Simulation summary

| Formula | Space group | Case | Functional | Remark | Highest optical phonon frequency at Γ [1/cm] |
|---|---|---|---|---|---|
| tetragonal YC2 | I4/mmm | -1% uniaxial strain along [110] | r2SCAN | without LO-TO splitting | 1678 |
| tetragonal Cu2CaP | I-4m2 | - | HSE06 | without LO-TO splitting | 347 |
| monoclinic Al6WNbHf4 | C2/m | - | PET-OMat-S (machine-learned potential) | without LO-TO splitting | 308 |
| rhombohedral Sn2ZnMnO6 | R3 | - | r2SCAN | without LO-TO splitting | 620 |
| tetragonal HgCd2Te3 | P-4m2 | - | r2SCAN | without LO-TO splitting | 155 |
| rhombohedral Zn2Pb3Se2Te3 | R3m | - | r2SCAN | without LO-TO splitting | 188 |
| orthorhombic Ge2N2O | Cmc2_1 | -1% uniaxial strain along [010] | PBEsol | without LO-TO splitting | 881 |
| tetragonal Ti2YN3 | I4/mmm | at 6 GPa | HSE06 | without LO-TO splitting | 628 |
| tetragonal KFr2SbH2F4 | I4/mmm | - | r2SCAN+D4 | without LO-TO splitting | 1198 |
| tetragonal Al2Mn | P4/mmm | on the lattice of MnGa2 | PBEsol | without LO-TO splitting | 412 |
| tetragonal AgRbGe2 | P4/mmm | - | r2SCAN | without LO-TO splitting | 416 |
| rhombohedral CuPtSr2 | R3m | - | HSE06 | without LO-TO splitting | 181 |
| monoclinic SnPtS2Se | C2/m | - | rVV10 | without LO-TO splitting | 346 |
| trigonal Ge2As2Te5 | P-3m1 | -1.6% biaxial strain in the (10-10) plane | rVV10 | without LO-TO splitting | 178 |
| monoclinic TiLi2K2Se4 | C2/m | - | PET-OMat-S (machine-learned potential) | without LO-TO splitting | 423 |
| Ba3Ca2Bi2O2 | P-4m2 | on the lattice of Sr3Ca2Bi2O2 | PBEsol | without LO-TO splitting | 384 |